With HSE, we obtain for Al27Sb26N (P1, #1) a formation energy per atom of -0.3 eV per atom.

With r²SCAN, we obtain for Ag8Cu8Hg8CrGe7S32 (I-4) a formation energy per atom of -0.3 eV per atom.

Calculations on SnBeAg2S4 (I-4, #82) with r²SCAN yield a formation energy per atom of -0.5 eV per atom.

With HSE, we obtain for kyawthuite (BiSbO4) (C2/c) a formation energy per atom of -1.3 eV per atom.

With r²SCAN, we obtain for RuBe8Cd15O24 (P1, #1) a formation energy per atom of -1.7 eV per atom.

Calculations on K3BS3 (P21/c, #14) with r²SCAN+rVV10 yield a formation energy per atom of -1.2 eV per atom.

Calculations on Sn8Cd3Be4AuP16 (I-4, #82) with r²SCAN yield a formation energy per atom of -0.2 eV per atom.

Calculations on Cu7Zn4Ge (P-1) with r²SCAN yield a formation energy per atom of 0.0 eV per atom.

Calculations on La4Sb2O (I4/mmm) with r²SCAN+rVV10 yield a formation energy per atom of -1.7 eV per atom.

With r²SCAN, we obtain for MgCu2GeSe4 (I-42m, #121) a formation energy per atom of -0.6 eV per atom.

With r²SCAN, we obtain for Zn6Ir11B5 (Pmm2, #25) a formation energy per atom of -0.3 eV per atom.

Calculations on Pd13Cu3S7 (R3m, #160) with r²SCAN yield a formation energy per atom of -0.3 eV per atom.

Calculations on Ti4Ga2Ba2O13 (C2/m, #12) with r²SCAN+U yield a formation energy per atom of -3.1 eV per atom.

Calculations on NbZrC (Pnma, #62) with r²SCAN yield a formation energy per atom of -0.6 eV per atom.

Calculations on InSc2Te (P63/mmc, #194) with r²SCAN+rVV10 yield a formation energy per atom of -0.8 eV per atom.

Calculations on Al24InSc7N32 (Cmm2, #35) with r²SCANh yield a formation energy per atom of -1.5 eV per atom.

Calculations on IrYSi3 (I4mm, #107) with r²SCAN yield a formation energy per atom of -0.8 eV per atom.

With r²SCAN, we obtain for IrAgS2 (P21/m, #11) a formation energy per atom of -0.4 eV per atom.

With r²SCAN+rVV10, we obtain for Al8SbAs7 (F-43m) a formation energy per atom of -0.5 eV per atom.

Calculations on RuZr3 (I-42m, #121) with r²SCAN yield a formation energy per atom of -0.3 eV per atom.

Calculations on HfSb (P213, #198) with r²SCAN+rVV10 yield a formation energy per atom of -0.6 eV per atom.

Calculations on yttrium tritelluride (Cmcm, #63) with rev-vdW-DF2 yield a formation energy per atom of -1.0 eV per atom.

Calculations on PdAl4Si (R-3m) with r²SCAN yield a formation energy per atom of -0.3 eV per atom.

Calculations on K2Mg3SiP4 (Ibam) with HSE yield a formation energy per atom of -0.7 eV per atom.